Simulation summary

rhombohedral B₆P (101̄1) covered by tetragonal Nb₃Si (110) by r²SCAN+rVV10 with HSE06 band edges (remark: this method failed a lab check: a barrier's change between two metals on one substrate) -> electron Schottky barrier 1.11 eV, hole Schottky barrier 2.10 eV
ML MoSSe (S side down) supported on Ga (010) by r²SCAN+rVV10 with HSE06 band edges (remark: this method failed a lab check: a barrier's change between two contacts, against spectra) -> electron Schottky barrier 0.416 eV, hole Schottky barrier 1.53 eV
P63/mmc Tc(0001) on I-42d ZnSnP2(110), fit 2 by r²SCAN+rVV10 with HSE06 band edges (remark: this method failed a lab check: a barrier's change between two metals on one substrate) -> electron Schottky barrier 0.667 eV, hole Schottky barrier 1.05 eV
hexagonal MgMoN₂ (101̄2) covered by cubic YP (100) by r²SCAN+rVV10 with HSE06 band edges (remark: this method failed a lab check: a barrier's change between two metals on one substrate) -> electron Schottky barrier 1.11 eV, hole Schottky barrier 0.165 eV
cubic MgO (100) covered by monoclinic ZrTe₃ (001) by r²SCAN+rVV10 with HSE06 band edges (remark: this method failed a lab check: a barrier's change between two metals on one substrate) -> electron Schottky barrier 5.31 eV, hole Schottky barrier 1.38 eV
monoclinic As₂Te₃ (201) covered by cubic Sc₃InN (100) by r²SCAN+rVV10 with HSE06 band edges (remark: this method failed a lab check: a barrier's change between two metals on one substrate) -> electron Schottky barrier 0.373 eV, hole Schottky barrier 0.292 eV
ZnTiO₃ (101̄4) covered by Ru (0001) by r²SCAN+rVV10 with HSE06 band edges -> electron Schottky barrier 1.59 eV
Y/AlAs (001) by r²SCAN with HSE06 band edges (remark: this method failed a lab check: a barrier's change between two contacts on one III–V crystal; this method failed a lab check: a barrier's change between two nitrides or other such compounds on Si or Ge) -> electron Schottky barrier 0.359 eV, hole Schottky barrier 1.63 eV
hexagonal MoSe₂ (0001) covered by cubic NiSi₂ (111) by r²SCAN+rVV10 with HSE06 band edges (remark: this method failed a lab check: a barrier's change between two metals on one substrate) -> electron Schottky barrier 0.564 eV, hole Schottky barrier 0.837 eV
orthorhombic Ba₃GeO (010) covered by cubic Nb₃Ge (100) by r²SCAN+rVV10 with HSE06 band edges (remark: this method failed a lab check: a barrier's change between two metals on one substrate) -> electron Schottky barrier 0.581 eV, hole Schottky barrier -0.00107 eV
quartz-structured SiO₂ (0001) covered by Pd (111) by r²SCAN+rVV10 with HSE06 band edges -> electron Schottky barrier 2.97 eV; vs experiment: Pd on SiO2 (amorphous): Schottky barrier for electrons = 4.2 eV (film)
PtGa₂/InGaP₂ (001) by r²SCAN with HSE06 band edges (remark: this method failed a lab check: a barrier's change between two contacts on one III–V crystal; this method failed a lab check: a barrier's change between two nitrides or other such compounds on Si or Ge) -> electron Schottky barrier 1.04 eV, hole Schottky barrier 0.690 eV
TiSi₂/CdZnTe₂ (110) by r²SCAN with HSE06 band edges (remark: this method failed a lab check: a barrier's change between two contacts on one III–V crystal; this method failed a lab check: a barrier's change between two nitrides or other such compounds on Si or Ge) -> electron Schottky barrier 0.651 eV, hole Schottky barrier 0.826 eV
LiGaO₂ (010) covered by Pd (001) by r²SCAN+rVV10 with HSE06 band edges -> electron Schottky barrier 2.13 eV
cubic SrTiO₃ (100) covered by tetragonal TaMoN (001) by r²SCAN+rVV10 with HSE06 band edges (remark: this method failed a lab check: a barrier's change between two metals on one substrate) -> electron Schottky barrier 0.0358 eV, hole Schottky barrier 3.30 eV
orthorhombic BeSiN₂ (100) covered by cubic Cu (111) by r²SCAN+rVV10 with HSE06 band edges (remark: this method failed a lab check: a barrier's change between two metals on one substrate) -> electron Schottky barrier 3.78 eV, hole Schottky barrier 2.72 eV